[Boltzmann equation in PET-MAD, on a structure that the potential relaxed and DFT didn't] LaCuO3 (Pnma), temperature: 300: share of the lattice thermal conductivity that is tunnelling between modes at 300 K by the Boltzmann equation in a learned potential = 4.68 %, share of the heat-carrying phonons' scattering that is by four-phonon collisions at 300 K by the Boltzmann equation in a learned potential = 4.9 %, free path beyond which half of the heat is carried at 300 K by the Boltzmann equation in a learned potential = 22.6 nm, lattice thermal conductivity along a at 300 K by the Boltzmann equation in a learned potential = 4.87 W/(m K), lattice thermal conductivity along b at 300 K by the Boltzmann equation in a learned potential = 8.31 W/(m K), lattice thermal conductivity along c at 300 K by the Boltzmann equation in a learned potential = 5.04 W/(m K)